Simulation summary

DFT-r2SCAN run on Ni5SiB (212) surface (P4/nbm), no spin finished: work function = 4.87 eV